DFT results

crystal; system; theory; remark; core-level O 1s binding energy (from the vacuum level of the adsorbate-free surface, calibrated to one measured line) [eV]; core-level O 1s binding-energy shift (relative to the substrate's own line) [eV]
dried amorphous SiO2, with strained, exposed Si and 1.4 free OH per nm²; "O atom (in C5H13AlO; bonded to C and Al, and to Si of the surface) of reacted AlMe2(OiPr) (inserted into a surface Si-O bond), coverage 0.69 per nm²"; PBEsol ΔSCF on r2SCAN+rVV10 geometries; "its lab check passed, but had no case like this; one small patch, and a learned potential made the glass; the surface is metastable, as it has a lower form; other products may be lower"; 539.23; 1.06
hydroxylated monoclinic HfO2(-111), with 2.3 terminal OH and 2.3 bridging OH per nm²; "O atom (bonded to S, and to Hf of the surface; one of 2 alike) of intact adsorbed MeSO3H, coverage 0.76 per nm²"; PBEsol ΔSCF on r2SCAN+rVV10 geometries; "its lab check passed, but had no case like this; at best metastable, as a reacted form is lower"; 538.39; 3.05
a-Al2O3 with OH coverage of 7.2 nm⁻²; "surface O atom (bonded to H and Al, and to Hf of the adsorbate; 0.1 Å below the adsorbate-free surface's top heavy atom) beside the adsorbed product of the step O-H* + HfCl4 → O-HfCl3* + HCl, θ = 0.90 nm⁻²"; HSE06 ΔSCF on r2SCAN+rVV10 geometries; "its lab check passed, but had no case like this; one small patch, and a learned potential made the glass; the surface is metastable, as it has a lower form; the product may have lower forms"; 538.05; 2.06